DFT results

At the r2SCAN+rVV10+SOC level, monoclinic SbS2 [C2/m] (+1% biaxial strain in the (001) plane) shows a volume of 23.6 Å³/atom.